Computed values

Cu<sub>2</sub>Se<sub>3</sub>Zr in C2/m, monoclinic; an optimally tuned hybrid with spin-orbit coupling; calculated bandgap 1.18 eV
Bi<sub>3</sub>InTe<sub>6</sub> in R3m, rhombohedral; HSE06; calculated bandgap 0.86 eV
Ca<sub>15</sub>Ge<sub>16</sub>O<sub>48</sub>Sn in Cm, monoclinic, start: r²SCAN; GW (G0W0@r²SCAN); calculated bandgap 2.77 eV
AlC<sub>3</sub>Mo<sub>2</sub>Nb<sub>2</sub> in P6<sub>3</sub>mc, hexagonal; r2SCAN; calculated bandgap 0.00 eV